First-principles data

* hydroxylated (001) surface of anatase TiO₂, bearing 4.7 terminal OH groups per square nanometre, reaction O-H* + TiBr4 → O-TiBr3* + HBr (first ligand exchange), 1.28 nm² slab cell: rev-vdW-DF2//r²SCAN+rVV10 (remark: not checked against measurements; other bonds change too) adsorption energy before reaction (negative if bound) -0.65 eV